cleavage of the Y-O bond in Y(OH)<sub>2</sub>(H<sub>2</sub>O)-OSi(OH)<sub>3</sub> (a model cluster for Y silicate) by aqueous H<sub>3</sub>PO<sub>4</sub>, 3 additional explicit H₂O, etchant at 1 mol L⁻¹, path starting with binding of the new group at the metal center by PBE0-D3(BJ)/SMD//B3LYP-D4 (remark: this method missed its lab check; in ωB97M-V/SMD it lies below a neighboring minimum, so is no barrier from that side; includes the metal's uptake of water; the metal may hold too few waters; forms with a further bridge, which can be much lower, were left out) → free energy at 25 °C of the third activated complex (cleavage of the Y-O bond) with the separated reactants taken as zero -96.2 kJ mol⁻¹
amorphous Si3N4 with 4.3 NH2 and 4.3 NH per nm², reaction [C4H11N]* + HfCl4 → [C4H11N]·HfCl4* at a full inhibitor layer of butylamine (bound by BuNH2 → C4H11N*; 1.7 per nm²), 1.16 nm² cell by HSE06-D3(BJ)//r2SCAN+rVV10 (remark: not checked against measurements; an unconfirmed saddle; its edge-sharing tetrahedra may be unusually reactive; one patch of a glass that a learned potential made; the reference layer relaxed to a lower form; the slab has a lower form) → apparent activation energy relative to the separated reactants -0.92 eV, barrier height measured from the adsorbed state 1.67 eV
In-Ga-Zn oxide (amorphous, 5:1:3 metal atomic ratio), O atom (neighbours Zn at 2.11 Å (which has 4 O), In at 2.12 Å (5 O), Zn at 2.20 Å (5 O), In at 2.32 Å (5 O); 2.54 Å from the defect) at an O vacancy (charge +2; the missing O was bonded to 3 In; nearest metals In at 2.3 Å, In at 2.6 Å, In at 2.6 Å, Zn at 2.9 Å and In at 2.9 Å) by DFT-r2SCAN (remark: not checked against measurements; a learned potential made the glass; without the cell's charged background, about 0.2 eV higher per unit of positive charge; with the core hole its sign may differ) → initial-state ΔBE(O 1s) vs. the O mean in the defect-free film 0.38 eV, O 1s binding energy shift without final-state effects, relative to the same atom in the absence of the defect 0.69 eV
CaSi [Cmcm], 0.2 at.% excess Ca by RPBE + transition-state theory with r2SCAN vibrations (remark: the same calculation in r2SCAN missed its lab check on diffusion in compounds; a lower path may exist) → local Arrhenius slope −k<sub>B</sub> ∂ln D/∂(1/T) at 300 °C for net-transport, non-tracer D of whole formula units along c 1.29 eV, common logarithm of the c-axis net-transport diffusivity (not the tracer value) of whole formula units in cm²/s at 100 °C -25.6, common logarithm of the c-axis net-transport diffusivity (not the tracer value) of whole formula units in cm²/s at 300 °C -19.4, common logarithm of the c-axis net-transport diffusivity (not the tracer value) of whole formula units in cm²/s at 400 °C -17.7
TiN(100) (clean surface), Cl atom (bonded to Si, and to Ti of the surface; one of 3 alike) of intact adsorbed SiHCl3, areal coverage of 0.86 per square nanometer by r2SCAN ΔSCF on r2SCAN+rVV10 geometries (remark: its lab check passed, but had no case like this; at best metastable, as a reacted form is lower) → E<sub>B</sub>(Cl 2p3/2) (E<sub>F</sub> = 0, calibrated to one experimental line) 199.90 eV
GaN(10-10) (clean surface), C atom (in C4H12NSi; bonded to 3 H and Si; one of 2 alike) of reacted SiMe3(NMe2) (split into C4H12NSi (on Ga and N) and CH3 (on Ga)), areal coverage of 1.01 per square nanometer by HSE06 ΔSCF on r2SCAN+rVV10 geometries (remark: its lab check passed, but had no case like this; other products may be lower) → E<sub>B</sub>(C 1s) (adsorbate-free surface E<sub>vac</sub> = 0, calibrated to one experimental line) 289.35 eV
cubic AlSb (aluminium antimonide) [F-43m], shear displacement of 1/2[1-10] across the (111) slip plane, shuffle-set slip, ε<sub>zz</sub> = +3% (z along the slip-plane normal), with the work term for the corresponding constant stress by LDA on r2SCAN geometries (remark: not checked against measurements) → γ<sub>us</sub> (normal and lateral relaxation) 806 mJ/m²
NH<sub>2</sub> at an sulfur site in freestanding monolayer 2H-MoS<sub>2</sub> by DFT-HSE06 (remark: not checked against measurements) → formation energy when neutral (from N2 gas, H2 gas and α-S) 1.45 eV
In-Ga-Zn oxide (amorphous, 1:3:2 metal atomic ratio), O atom (bonded to 2 Ga and 1 Zn; 2.84 Å from the defect) at an O vacancy holding one H (charge +1; as H on metal; the missing O was bonded to 3 Ga; nearest metals Ga at 1.7 Å, Ga at 2.0 Å, Ga at 2.2 Å, Ga at 3.5 Å and Ga at 3.5 Å) by HSE06 on r2SCAN geometries (remark: such values missed their lab check; a learned potential made the glass) → oxygen-17 quadrupolar coupling C_Q 5.22 MHz
methylated amorphous SiO<sub>2</sub> with 2.8 × 10¹⁴ Si-CH<sub>3</sub>/cm² and 1.4 × 10¹⁴ OH/cm² (SiOCH model), MoCl5 adsorbed on a full inhibitor layer of butylphosphonic acid (bound by BuPO3H2 + OH* → PC4H10O3* + H2O; 0.7 per nm²), 1.45 nm² slab cell, gas phase at 10 Pa by transition-state theory on rev-vdW-DF2//r2SCAN+rVV10 (remark: not checked against measurements; one patch of a glass that a learned potential made; the slab may have a lower form; with estimated vibrations) → log10(equilibrium coverage) of the molecularly adsorbed species at 400 °C, as a fraction of sites and with reactions neglected -4.1
an extra Rh atom in amorphous TaN, relaxed from the largest voids, mean over sites by DFT-r2SCAN (remark: this method missed its lab check; a learned potential made the glass; single hops understate the barrier to diffusion) → lowest single-hop migration barrier 2.10 eV, solution energy at the transition state of the lowest-barrier hop (bulk Rh reference) 2.48 eV
boron at the [1-10] tilt Σ11 (113) symmetric coincidence-site-lattice grain boundary in FCC Ir, Γ = 1/0.86 atoms/nm² by RPBE (remark: the same calculation in r2SCAN missed its lab check) → ΔE<sub>seg</sub> for the lowest-energy segregation site, bulk Ir interstitial reference (negative = attractive) -1.04 eV
gas-phase dissociation InH2(OSiMe3)⁻ → InH(OSiMe3) + H⁻ by ωB97M-V//ωB97X-D3(BJ) (remark: not checked against measurements) → fragmentation energy at 0 K 3.08 eV
the aqueous cleavage of the Si-O bond of Si(OSiH3)2(CH3)-OSiH3 (a cluster model of a low-k organosilicate) by HO2⁻ (keeping its O-O bond), 3 further explicit waters, etchant at 1 mol/L, associative path by ωB97M-V/SMD//B3LYP-D4 (remark: this method missed its lab check; the change with temperature is unreliable) → overall free-energy barrier ΔG‡ (80 °C, largest climb from the reactants or any earlier minimum) 68.7 kJ mol⁻¹, decadic logarithm of the Eyring–Polanyi rate per bond in s⁻¹ at 80 °C with etchant at 1 mol dm⁻³ 2.7
bare TiN(100) versus amorphous Si3N4 with 4.3 NH2 and 4.3 NH per nm², initial uptake of (1-ethyl-1,4-cyclohexadiene)(ethylbenzene)ruthenium after the inhibitor 3-hexyne (100 Pa; a full layer wherever it stays), precursor at 10 Pa by transition-state theory on rev-vdW-DF2//r2SCAN+rVV10 (no better than guessing on published processes) (remark: this method missed its lab check on sticking probabilities; first steps on ideal surfaces, not a film's selectivity; one patch of a glass that a learned potential made; the limits are for a further step that takes 1 s or no time; the slab has a lower form; this approach missed its lab check on selectivity; uptake on Si3N4 is rough; uptake on TiN(100) may be too low) → lower limit of lg(r_TiN(100)/r_Si<sub>3</sub>N<sub>4</sub>) at 150 °C 5.5, lower limit of lg(r_TiN(100)/r_Si<sub>3</sub>N<sub>4</sub>) at 250 °C 4.7, lower limit of lg(r_TiN(100)/r_Si<sub>3</sub>N<sub>4</sub>) at 350 °C -21.0, upper limit of lg(R_TiN(100)/R_Si<sub>3</sub>N<sub>4</sub>) at T = 150 °C 11.6, upper limit of lg(R_TiN(100)/R_Si<sub>3</sub>N<sub>4</sub>) at T = 250 °C 8.9, upper limit of lg(R_TiN(100)/R_Si<sub>3</sub>N<sub>4</sub>) at T = 350 °C -18.0
the reactant complex of the gas-phase oxidative addition Rh(C2H4)Cp + CH3CH2I → Rh(C2H4)(C2H5)CpI, singlet by ωB97X-D3(BJ) → entropy with respect to the infinitely separated reactants (298 K, 1 bar) -171.9 J/(mol K), sum of Hirshfeld atomic charges Σq over the fragment from reactant 1 -0.16 e